First-principles data

Compound; Space group; Theory; R2SCAN gap with the coupling [eV]
orthorhombic NaCa2Cl5; No. 63; r²SCAN+SOC; 6.02
Tl2SrCr2O8; R-3m; r²SCAN+SOC; 2.69
Ta2FePdSn2; I-42d; r²SCAN+SOC; 0.75
tetragonal FrPb2Cl5; No. 140; r²SCAN+SOC; 3.50
La2PdSe3; Pnma; r²SCAN+SOC; 0.47
Y2TeS2; P-3m1; r²SCAN+SOC; 1.83
C24H16Cl4I2N4O4Ru2; P-1; r²SCAN+SOC; 2.22
monoclinic Cs3Pb2PaTe6; No. 12; r²SCAN+SOC; 1.12